Calculated properties

At the B3LYP-D4/C-PCM with 12 explicit outer waters level, [Co(C6H8N3O2)(H2O)3]⁺ in aqueous solution (octahedral, quartet, ligand bound by 1 amine N, 1 carboxyl O and 1 ring N, protonated at ring N; ligand, in any protonation state: L-histidinate) shows an average Co–N(ring) bond length of 2.108 Å, an average distance from cobalt to the coordinated amino nitrogen of 2.135 Å, a ⟨r(Co–O_carboxyl)⟩ of 2.175 Å, a mean Co–O(H2O) bond length of 2.162 Å, a hydrogen-bond number N_HB (donor: solute, acceptor: outer waters) of 7 and a total number of HBs accepted from the outer solvating waters of 6.

At the r2SCAN+rVV10 level, the reaction O-Ta(NtBu)(NEt2)2* + H2O → O-Ta(NtBu)(NEt2)(OH)* + HNEt2 (co-reactant's ligand exchange; following O-H* + Ta(NtBu)(NEt2)3 → O-Ta(NtBu)(NEt2)2* + HNEt2; the grafted Ta is bonded to two O of the surface) on hydroxylated monoclinic HfO2(-111), with 2.3 terminal OH and 2.3 bridging OH per nm² (1.31 nm² cell) shows a d(Ta-O) of the new bond, product of 2.09 Å.

At the ωB97M-V/SMD//B3LYP-D4 with 12 explicit outer waters and a learned potential's vibrations level, the aqueous conversion of [Pb(C4H5O6)(H2O)3]⁺ (seesaw, singlet, ligand bound by 1 carboxyl O, protonated at alcohol O ×2 and carboxyl O) to [Pb(C4H5O6)(H2O)2]⁺ (pyramidal, with the ion at the apex, singlet, ligand bound by 1 alcohol OH and 1 carboxyl O, protonated at alcohol O, carboxyl O and coordinated alcohol O) (balanced by liquid water; ligand, in any protonation state: L-tartrate) (remark: not checked against measurements; unsure by about 10 kJ/mol) shows a ΔG⦵ at 25 °C of 8.0 kJ/mol.

According to harmonic transition-state theory on rev-vdW-DF2, the reaction MoOF4* → MoOF3* + F* on Mo(110) precovered with 10.7 CO per nm² (1.12 nm² cell) (remark: this method missed its lab check on clean surfaces' barriers; a ligand has nearly left the adsorbed molecule; may be too fast, as any rise to the separated fragments isn't counted) has a lg(k_fwd/s⁻¹) at 200 °C of 8.7, a lg(k_fwd/s⁻¹) at 300 °C of 9.4 and a lg(k_fwd/s⁻¹) at 400 °C of 9.9.

At the r2SCAN ΔSCF on HSE06 geometries level, a Si atom (bonded to 1 F at 1.59 Å, 2 O at 1.60 to 1.61 Å and 1 Si at 2.32 Å; bonded to the added F; 1.3 Å into the amorphous SiO2 from the interface) at a Si dangling bond (backed by two O and one Si) with added F (charge 0; 1.7 Å into the amorphous SiO2 from the interface) in a stack of SiO2-covered Si(110) (remark: atoms' shifts narrowly missed their lab check; one small model of the interface; the frozen core made Si's shifts 12% too large in test molecules) shows a Si 2p core-level shift relative to the same atom in the defect-free structure of 0.84 eV.

At the RPBE on r2SCAN geometries level, interstitially incorporated K in amorphous Ru70Ta30 (largest-void insertion with ionic relaxation, mean of the per-site values) (remark: the same calculation in r2SCAN missed its lab check; a learned potential made the glass; other atoms move most in some hops; single hops understate the barrier to diffusion) shows a minimum single-hop barrier of 1.69 eV.

According to rev-vdW-DF2, splitting of chemisorbed CH3N(CH2)CH3 into adsorbed CH3N(CH2)CH2 and a hydrogen adatom on Al-terminated Ni2Al3(10-11) (remark: not checked against measurements) has a reaction energy for separately adsorbed reactants and products of -0.43 eV.

At the r²SCAN level, interstitially incorporated Ge in H-containing amorphous SiOCN (11% H) (charge state 0, averaged over the lowest-energy site in each cell) (remark: the glass is a bond-switching model) shows a Bader charge on the Ge atom of 0.86 e and a net spin magnetization of 0.0 μ_B.

According to optB86b-vdW on r2SCAN geometries, vacancy-mediated migration of potassium in TaB2 (space group No. 191) (replacing tantalum, with a tantalum-site vacancy as its partner) (remark: not checked against measurements) has an E_b(solute–vacancy), with E_b > 0 for attraction of -0.01 eV.

At the r2SCAN+rVV10//rev-vdW-DF2 level, CH3 adsorbed on Si-terminated MnP-type RhSi(011) (axes b < a < c) precovered with 8.8 CH3 per nm² (1.58 nm² cell) (remark: the same calculation in rev-vdW-DF2 missed its lab check on clean surfaces; the layer rearranges into a lower form than its reference; the search may have missed a lower arrangement of the layer) shows an E_ad (negative = bound) of -1.33 eV and a ΔE_ads relative to the clean surface (positive = weaker adsorption) of 1.26 eV.

According to r2SCAN on HSE06 geometries, the Li_{Ga}-Vac_{O} complex in beta-Ga2O3 (space group No. 12) (charge +1, spin 1/2, on the Ga site with 4 O at a mean 1.84 Å and the O site with 3 Ga at a mean 1.91 Å, about C1 symmetry, nucleus: Ga with 4 O at 1.83 to 1.86 Å, 3.34 Å from the atom with the most spin) has a ⁶⁹Ga nuclear quadrupole coupling eQV_zz/h of 16.9 MHz and a ∫(ρ↑ − ρ↓) dV over the atom's Voronoi cell of -0.002 electrons.

At the r2SCAN molecular dynamics level, a primary knock-on tellurium atom in Sb2Te3 (Bi2Te3-type, 6 Sb nearest neighbours, 140 atoms, 0 K, lattice fixed at r2SCAN+rVV10, PKA launched about 3° off [10-10], 36° away from a bonded neighbour, passing 1.9 Å from the Sb atom lying 2.6 Å ahead, one run with an 10.9 eV PKA) (remark: an atom ends near the limit at which its site counts as vacant) shows a number of surviving Sb vacancies of 1 and a number of surviving Te vacancies of 0.00.

At the rev-vdW-DF2 level, gaseous Ga2(C12H27O4Si)2(Me)4 (C12H27O4Si has SMILES CC(C)(C)O[Si]([O-])(OC(C)(C)C)OC(C)(C)C) (from the crystal with space group Pnn2, 2 formula units per primitive cell, hypothetical packing copied from the Al analogue) shows a dipole moment of 1.24 D, an average gallium–oxygen bond length of 2.009 Å and an average gallium–carbon bond length of 1.967 Å.

According to PBEsol, the band of the bend of SH bonded to Hf (one mode per cell) at the reacting site after the step O-HfI3* + H2S → O-HfI2(SH)* + HI (earlier: HfI4 binds at O-H and loses I as HI) on α-cristobalite SiO2(101) with 4.9 single silanols per nm² (1.6 nm² cell) (remark: not checked against measurements; the product may have lower forms) has an absolute IR intensity A per cell (E-field perpendicular to the surface) of 0.0 km/mol.

At the one-shot HSE06 on r2SCAN+rVV10 orbitals and geometries level, a freestanding (011)-oriented Hf0.5Zr0.5O2 thin film 8 cation layers thick, cut from the ferroelectric orthorhombic Pca2_1 phase (polarization along the c axis, alternating Hf/Zr layers, per 37 Å² surface cell: 2 adsorbed H2O per side, 1 H⁺ moved from the positive to the negative side) (remark: not checked against measurements; the bare film is only metastable; sensitive to the arrangement of H) shows an IP − IP_bare (each from the bulk valence band edge and averaged over both faces) of 0.53 eV.

At the HSE06 level, a Si vacancy near the interface of HfO2/SiO2 on Si0.5Ge0.5(001) strained to Si (7.4 Å into the Si0.5Ge0.5 from interface 1, the upper (001) face of Si0.5Ge0.5 against SiO2, at a site bonded to 4 Si) (remark: one site in one model; one charge is only metastable; the defect moves or rebonds away from this site; a nearby site is lower; a lower state of another sort isn't counted; its rebonding leaves an atom further out short of a bond; not converged with the cell's size; this method missed its lab check; includes rebonding) shows a vertical transition level relative to the valence band maximum of Si0.5Ge0.5, q = -1 → -2 of 0.54 eV and a mass-weighted structural difference between the equilibrium geometries in charge states -1 and -2 of 27.5 amu^½ Å.